Calculated properties

Compound	System	Functional	Remark	Reacting H-O distance at the transition state (shorter of two) [Å]	Reacting H-O distance at the transition state (longer of two) [Å]	Reacting Ru-O distance at the transition state (shortest of 3) [Å]	Reacting Ru-O distance at the transition state (longest of 3) [Å]
amorphous SiO2 with 4.1 OH per nm²	reaction O-H* + Ru(acac)2(CO)2 → O-Ru(acac)(CO)2* + Hacac (Ru(acac)2(CO)2 = bis(acetylacetonato)dicarbonylruthenium) at a full inhibitor layer of (dimethylamino)trimethylsilane (bound by SiMe3(NMe2) + H* → SiC3H9* + C2H7N; 2.8 per nm²), less one molecule per cell,, 1.45 nm² cell	r2SCAN+rVV10	one patch of a glass that a learned potential made; the slab has a lower form	1.15	1.26	2.11	3.53